[r2SCAN meta-GGA] orthorhombic LaNiAl2 [Cmcm, No. 63]: shear modulus G = 45.8 GPa, Young modulus = 116 GPa, Poisson's coefficient ν = 0.26, crystal density = 5.26 g/cm^3, modulus of hydrostatic compression = 80.8 GPa, elastic anisotropy index Aᵁ = 0.52